DFT results

We ran PBE0 on pyrochlore Y2Ti2O7 in Fd-3m and found that its formation energy is -3.52 eV/atom. As measured, it has a formation enthalpy of -3874 kJ/mol, or -3.65 eV/atom (298 K).
We ran r²SCAN+rVV10 on Sc2BaO2 in I4/mmm and found that its formation energy is -2.46 eV/atom.
We ran DFT (r2SCAN) on ZnAl2Te4 in I-4 and found that its formation energy is -0.58 eV/atom.
When indium digermanate (In2Ge2O7) in Fd-3m is calculated with hybrid DFT (HSE06), the formation energy is -1.66 eV/atom.
We ran DFT (r2SCAN) on Fe4TbSi2 in Pnnm (spin-paired calculation) and found that its formation energy is -0.10 eV/atom.
We ran DFT (r2SCAN) on ThCr2Si2-type Co2ScSi2 and found that its formation energy is -0.72 eV/atom.
When diamond cubic Si in Fd-3m is calculated with HSE06+D3, the formation energy is 0.00 eV/atom.
We ran DFT (r2SCAN) on CuRhB in Fdd2 and found that its formation energy is -0.24 eV/atom.
We ran DFT (r2SCAN) on In2AuLa5 in Pbam and found that its formation energy is -0.56 eV/atom.
When Cu2SrAs2 in C2/m is calculated with DFT (r2SCAN), the formation energy is -0.61 eV/atom.
When In3Te2 in R-3m is calculated with r²SCAN+rVV10, the formation energy is -0.23 eV/atom.
We ran hybrid DFT (HSE06) on Hf3SiO8 in I-42m and found that its formation energy is -3.41 eV/atom.
When AlSr2Si3 in Imm2 is calculated with DFT (r2SCAN), the formation energy is -0.41 eV/atom.
We ran DFT (r2SCAN) on Zr2CN in R-3m and found that its formation energy is -1.50 eV/atom.
We ran r²SCAN+rVV10 on HgAgSbSe2 in P21/m and found that its formation energy is -0.07 eV/atom.
We ran r²SCAN+rVV10 on Zr2K2O5 in Pnna and found that its formation energy is -3.11 eV/atom.
When CaFe2O4-type Gd2BaO4 is calculated with DFT (r2SCAN), the formation energy is -3.48 eV/atom.
We ran HSE06+D3 on GeH4 in P212121 and found that its formation energy is 0.11 eV/atom.
When Ba4Sc3O10 in I4/mmm is calculated with DFT (r2SCAN), the formation energy is -3.03 eV/atom.
We ran r²SCAN+rVV10 on CuAg2SbSe4 in I-4 and found that its formation energy is -0.15 eV/atom.
We ran DFT (r2SCAN) on Sc3GaO6 in R-3 (no spin) and found that its formation energy is -3.40 eV/atom.
When GaIrBa2 in R3m is calculated with r²SCAN+rVV10, the formation energy is -0.43 eV/atom.
When Cu3CoDy4 in Pmm2 is calculated with DFT (r2SCAN), the formation energy is -0.23 eV/atom.
When SbSiTe3 in R-3 is calculated with hybrid DFT (HSE06), the formation energy is -0.15 eV/atom.